Computed values

Compound  Space group  Case  Method  Result
TaNb2Ge6  C222, no. 21  point defect Zr_Ta, 1 in 4  DFT (r2SCAN)  density of states within about 0.4 eV of the Fermi energy 0.316 states/eV per atom
Sr2Pd3Ge  R-3m, no. 166  point defect Ge_Pd[0], 24-atom cell  DFT (r2SCAN)  average outward displacement of the defect's nearest neighbors 0.013 Å; largest displacement of a host atom 0.119 Å
B2Al3N5  Imm2, no. 44  -  MS2  conduction-band effective mass 0.39 m_e
Y3SnGe3  Cmcm, no. 63  -  DFT (r2SCAN)  density 6.187 g/cm³; mean nearest-neighbour distance 2.812 Å; cell parameter a 4.182 Å; lattice parameter b 10.83 Å; cell length c 14.30 Å; average distance between Ge and its 8 nearest neighbours 2.947 Å